{"formula": "Pt₃S₃Te₂Se", "case": "free-standing 2D crystal, +1% biaxial strain in its plane", "xc": "HSE06 hybrid DFT", "remark": "doubtful", "electron affinity [eV]": 3.70}